| Crystal | Space group | Case | Theory | Result |
|---|---|---|---|---|
| Nb₅TaTe₆ | P6̄2m, No. 189 | - | r2SCAN meta-GGA | average DOS within approximately ±0.4 eV of the Fermi level 0.654 states/eV per atom; largest normal-mode wavenumber at the simulation cell's Brillouin-zone center 231.9 cm^-1; alloy formation enthalpy from the P6̄m2 parent compounds NbTe and TaTe -3.014 meV per atom |
| Sn₂Hf | Cmcm, No. 63 | - | DFT-LDA | ΔEf -0.31 eV atom⁻¹ |
| Al₆AuCa | P4/mmm, No. 123 | - | vdW-DF-cx | average DOS within approximately ±0.2 eV of the Fermi level 0.184 states/eV per atom |
| AlAgPd₂ | P4/mmm, No. 123 | - | DFT (PBEsol) | ρ(300 K) 4.4 μΩ-cm |
| AlBN₂ | R3m, No. 160 | at 1.5 GPa | HSE06 hybrid DFT | calculated minimum direct band gap 5.212 eV |
| A15 PbV₃ | - | - | DFT (PBEsol) | minimum optical phonon frequency ω_min at the Γ point (imaginary modes negative) 66.35 cm^-1 |
| ZnBe₂MgSe₄ | P4̄2m, No. 111 | - | PBEsol+U | average volume per atom 20.2 Å³ per atom |
| Pb₂AuNi | P3̄m1, No. 164 | - | N12-SX | average DOS within approximately ±0.2 eV of the Fermi level 0.412 states/eV per atom; average electron speed at the Fermi level 9.679 10⁵ m/s |